According to LDA, wurtzite Al0.75Sc0.25N with Y on 8.33% of the cation sites ((0001) film at -3% biaxial strain, one quasi-random Al32Sc12Y4N48 cell) (remark: the same calculation in r2SCAN+rVV10 missed its lab check) has an electromechanical coupling factor kt² of 10.1 %.